First-principles data

r²SCAN gives a Sn_Zr center in zirconium disilicide [C2/c, monoclinic] (1 of 10 replaced) a density of states within about 0.4 eV of the Fermi level of 0.237 states/eV per atom.
r2SCAN+D3(BJ) predicts that a 2D form of HfZrSnS6 [R3, rhombohedral] (1L) has a formation energy of -1.3 eV per atom.
BEEF-vdW gives NiSn2 [I4/mcm, tetragonal] a density of states within about 0.4 eV of the Fermi level of 0.464 states/eV per atom.
TASK predicts that HgZnSeTe [Pm, monoclinic] has a calculated widest gap near the Fermi level of 0.832 eV and a calculated gap between filled and empty levels of 0.832 eV.
LDA gives a 2D form of zirconium disulfide [R-3m, rhombohedral] (1L) a mean electron effective mass of 0.43 electron masses.
LDA gives Ga4Al2PBi5 [R3] a calculated band gap of 0.0 eV.
PET-OMat-S (machine-learned potential) predicts that a neutral V_Sb center (site 2 of 2) in a sheet of antimony sulfide (30-atom supercell, S-rich conditions) has a formation energy of 1.5 eV.
LDA predicts that a Ru_Y center in rock salt yttrium nitride [Fm-3m, cubic] (dopant: Ru, 25%) has a net spin moment of the cell of 0.991 μB and a largest spin moment on one atom of 0.585 μB.
WC gives AgInSn [F-43m] (remark: without LO-TO splitting) a highest zone-center phonon frequency of 133 cm⁻¹.
HISS gives Sc4B7C [Cmmm, orthorhombic] (near pair) (remark: doubtful: it includes the strain energy of another functional's geometry) an interaction energy of the pair (negative for attraction) of 0.785 eV.
HSE predicts that Gd3InO6 [Cmc21] has a calculated widest gap near the Fermi level of 3.844 eV, a calculated gap between filled and empty levels of 3.844 eV and a largest spin moment on one atom of 6.937 μB.
r²SCAN predicts that Hg3ZnS4 [Cm, monoclinic] (remark: doubtful: the gap is so narrow that the bands may be inverted) has a mean electron effective mass of 0.04 electron masses.
GGA-PBEsol predicts that Mg5YAg6(0 0 1) surface [P2/m, monoclinic] (21.3 Å thick) has a density of states within about 0.2 eV of the Fermi level of 0.391 states/eV per atom.
PBEsol+SOC predicts that CaMg6Gd [P-6m2, hexagonal] has a net magnetic moment of 1.0 μB per atom.
PBEsol+DMFT gives La2IrRh2Hg [C2/m] (remark: doubtful: the result may have an error that comes from the set-up or the analysis) a mass enhancement of the quasiparticles of 1.073.
BLYP predicts that Ba2AuCu(0 1 0) surface [Amm2, orthorhombic] (9.1 Å thick) has a work function of 1.1 eV.